Computed values

Crystal  Theory  Remark  Log10 of an upper bound on the high-pressure rate constant in s⁻¹ (200 °C)  Log10 of an upper bound on the high-pressure rate constant in s⁻¹ (300 °C)  Log10 of an upper bound on the high-pressure rate constant in s⁻¹ (400 °C)
the gas-phase reaction GeF2 → GeF + F  a collision-limit estimate on ωB97M(2)//PBE0-D3(BJ)  not checked against measurements  -44.5  -33.9  -26.4
the gas-phase reaction TaFCl4 → TaFCl3 + Cl  a collision-limit estimate on ωB97M-V//PBE0-D3(BJ)  not checked against measurements  -22.2  -15.2  -10.3
gas-phase reaction Zr(OMe)4 → Zr(OMe)3 + OMe  a collision-limit estimate on PBE0-D3(BJ)  not checked against measurements  -29.4  -20.7  -14.6
the gas-phase reaction SiCl3(O2CH) → SiCl3 + O2CH  a collision-limit estimate on r2SCAN-D4//PBE0-D3(BJ)  not checked against measurements  -28.4  -20.1  -14.2